MgAg$_{5}$ [P-62m, No. 189] by r²SCAN => compression modulus 93 GPa
MgCl2·2H2O [C2/m] by r2SCAN+rVV10 => compression modulus 28 GPa
CuZn$_{2}$AlSe$_{4}$ [I-42m, No. 121] by r2SCAN+rVV10 => compression modulus 71 GPa
HfZr$_{2}$Se$_{6}$ [P-3m1, No. 164] by r²SCAN => compression modulus 25 GPa